Task: estimate the HSE06 result for Cl on O's site in amorphous Ga-Zn oxide (Ga:Zn = 1:1) (mean over sites) (remark: a learned potential made the glass; not checked against measurements).
Answer: Fermi level, counted upwards from the conduction band minimum, at which the ion takes two electrons and parts into a neutral O vacancy and a distant ion (charge +1) 0.05 eV

Q: What does HSE06 (relaxed in HSE06) give for F_O in a-InGaZnO4 (cooling rate 270 K/ps) (nearest neighbors of the original O atom: Ga (1.83 Å), Zn (2.02 Å), In (2.14 Å), In (2.21 Å)) (remark: a learned potential made the glass; not checked against measurements; one site in one model)?
A: The Fermi level, counted upwards from the conduction band minimum, at which the ion takes two electrons and parts into a neutral O vacancy and a distant ion (charge +1) is 0.18 eV.